DFT results

## Cu₅AsSe₆ (C2/m)
r2SCAN results
Cu–Se nearest-neighbor distance: 2.43 Å
As–Se nearest-neighbor distance: 2.65 Å

## TiW2B2 (P4/mbm)
r2SCAN results
closest B–B contact distance: 1.89 Å
W–B nearest-neighbor distance: 2.37 Å
Ti–B nearest-neighbor distance: 2.41 Å

## CuI (P4/nmm)
r2SCAN+rVV10 results
Cu–I nearest-neighbor distance: 2.64 Å

## K₄OI₂ (I4/mmm)
r2SCAN+rVV10 results
K–O nearest-neighbor distance: 2.56 Å
K–I nearest-neighbor distance: 3.55 Å

## TmMoO₄ (C2/c)
r2SCAN+U results
Mo–O nearest-neighbor distance: 1.85 Å
Tm–O nearest-neighbor distance: 2.25 Å

## FeZnGe₄ (I4/mcm)
r2SCAN results
Fe–Zn nearest-neighbor distance: 2.51 Å
Fe–Ge nearest-neighbor distance: 2.56 Å

## Ba8As3PBr4 (R-3m)
r2SCAN+rVV10 results
Ba–P nearest-neighbor distance: 3.20 Å
Ba–As nearest-neighbor distance: 3.23 Å
Ba–Br nearest-neighbor distance: 3.49 Å

## Y₃NiTe (C2/m)
r2SCAN+rVV10 results
closest Ni–Ni contact distance: 2.69 Å
Y–Ni nearest-neighbor distance: 2.69 Å
Y–Te nearest-neighbor distance: 3.15 Å

## Ti2MnFe (P4/mmm)
r2SCAN results
Ti–Fe nearest-neighbor distance: 2.58 Å
Ti–Mn nearest-neighbor distance: 2.66 Å

## ZrRh6Ge4 (P-6m2)
r2SCAN results
Rh–Ge nearest-neighbor distance: 2.41 Å
Zr–Rh nearest-neighbor distance: 3.05 Å

## KLiNpTe₃ (P2₁/m)
r2SCAN+rVV10 results
Li–Te nearest-neighbor distance: 2.75 Å
Np–Te nearest-neighbor distance: 2.98 Å
K–Te nearest-neighbor distance: 3.57 Å

## Ca₃Mg₇Cu₂ (R3̄m)
r2SCAN results
Mg–Cu nearest-neighbor distance: 2.66 Å
closest Mg–Mg contact distance: 3.05 Å
Ca–Cu nearest-neighbor distance: 3.53 Å
Ca–Mg nearest-neighbor distance: 3.59 Å

## MnFeO4 (P2/c)
r2SCAN+U results
Fe–O nearest-neighbor distance: 1.89 Å
Mn–O nearest-neighbor distance: 1.89 Å

## Y₃Pt₂Ga₇ (Cmmm)
r2SCAN results
Pt–Ga nearest-neighbor distance: 2.45 Å
Y–Ga nearest-neighbor distance: 2.97 Å

## YbU(PO₄)₂ (C2)
r2SCAN+U results
P–O nearest-neighbor distance: 1.52 Å
Yb–O nearest-neighbor distance: 2.36 Å
U–O nearest-neighbor distance: 2.42 Å

## ICl₂ (P1)
r2SCAN+rVV10 results
I–Cl nearest-neighbor distance: 2.40 Å